Simulation summary

SrRuIrO6 (space group P312) by HSE (remark: doubtful) => largest on-site spin moment 1.961 Bohr magnetons
gamma-TiAl (space group P4/mmm) by r²SCAN => a-axis lattice constant 2.813 Å, c lattice constant 4.059 Å [expt.: TiAl (tetragonal P4/mmm): a = 2.831, c = 4.067 Å (phase in multiphase Ta-doped Ti-Al alloy, XRD Rietveld refinement)]